First-principles data

compound  symmetry  system  method  remark  result
ZnPbSeTe  Fmmm, orthorhombic  at 2 GPa  revPBE  -  volume 27.5 Å³ per atom
CdHgSTe  P4/mmm  -  PBEsol  -  formation energy per atom -0.18 eV atom⁻¹
GaLaSrO4  I4mm, tetragonal  +2% uniaxial strain along [110], other dimensions held  PBEsol  -  calculated lowest direct bandgap 3.455 eV
Li4MnCo3O8  P2/m  -  HSE06  -  magnetic moment per atom 0.38 μB/atom
ZrGeSi2O8  I-4  -  SCAN  -  calculated energy band gap 2.95 eV
TiNbSi2  Pmmm, orthorhombic  -  SCAN  doubtful: it includes the strain energy of another functional's geometry  formation energy per atom -0.44 eV atom⁻¹
Co2Si  Fm-3m, cubic  spins alternating (110) planes  PBE  -  highest spin magnetic moment among all atomic sites 0.000 μB; total energy with respect to the ferromagnetically initialised solution 2.44 meV per Co atom
AlBN2  P3m1, trigonal  +1.5% biaxial strain in the (0001) plane  PW91  -  strain energy Es 6.148 meV atom⁻¹; mean in-plane normal stress in the tension-positive convention 7.633 GPa